DFT results

crystal, symmetry, system, method, remark, result
ordered MgCl1.5Br0.5, P-6m2, "(11-20) slab, film thickness 8.6 Å", PET-OMAD-S (machine-learned potential), -, γ_surf 0.1 J/m^2
PtSeTe, P3m1, "sheet, 1 layer", PBEsol, doubtful, ionisation energy 5.6 eV